Computed values

Calculations on free holes in Ta2O5 (tantalum pentoxide) in Pmmn with HSE06 + SOC yield a thermopower at 600 K for a doping level of 1e+18 cm⁻³ of 745 μV/K, a thermopower at 600 K for a doping level of 1e+19 cm⁻³ of 547 μV/K, a thermopower at 600 K for a doping level of 1e+20 cm⁻³ of 350 μV/K and a thermopower at 600 K for a doping level of 1e+21 cm⁻³ of 165 μV/K.
With r2SCAN meta-GGA, we obtain for Zr3Ge in P42/n a mean Zr on-site force constant of 124 N/m and a mean Ge on-site force constant of 153 N/m.